crystal & symmetry & case & method & result \\
\hline
zinc-blende SnGe & - & - & r²SCAN & W_ad on MgO(001) (r2SCAN) 0.12 J m-2 \\
orthorhombic Ag-Cd-Sn compound Ag4Cd3Sn & Pmma, No. 51 & - & r²SCAN & W_ad on MgO(001) (r2SCAN) 0.30 J m-2; wetting ratio on MgO(001) (r2SCAN) 0.21 \\
orthorhombic Y3Rh2Si3 (yttrium rhodium silicide) & Cmcm, No. 63 & - & r²SCAN & W_ad on MgO(001) (r2SCAN) 0.45 J m-2; r2SCAN interfacial energy with MgO(001) 1.76 J m-2; wetting ratio on MgO(001) (r2SCAN) 0.20 \\
orthorhombic Co3C (cobalt carbide) & Pnma, No. 62 & partner: MgO(001), face: (1 1 0) & r²SCAN & W_ad on MgO(001) (r2SCAN) 0.68 J m-2; wetting ratio on MgO(001) (r2SCAN) 0.16; r2SCAN interfacial energy with MgO(001) 2.58 J m-2 \\
hexagonal Ti-Cu-Bi compound Ti5CuBi3 & P6_3/mcm, No. 193 & - & r²SCAN & W_ad on MgO(001) (r2SCAN) 0.12 J m-2; r2SCAN interfacial energy with MgO(001) 1.94 J m-2; wetting ratio on MgO(001) (r2SCAN) 0.06 \\
rhombohedral LiSnS2 (lithium tin sulfide) & R-3m, No. 166 & - & r²SCAN & W_ad on MgO(001) (r2SCAN) 0.16 J m-2; r2SCAN interfacial energy with MgO(001) 1.02 J m-2 \\
CuGePSe & Pca21 & partner: MgO(001) & r²SCAN & W_ad on MgO(001) (r2SCAN) 0.13 J m-2 \\
cubic Ga4Bi3As (gallium bismuth arsenide) & P-43m, No. 215 & - & r²SCAN & W_ad on MgO(001) (r2SCAN) 0.11 J m-2; wetting ratio on MgO(001) (r2SCAN) 0.13 \\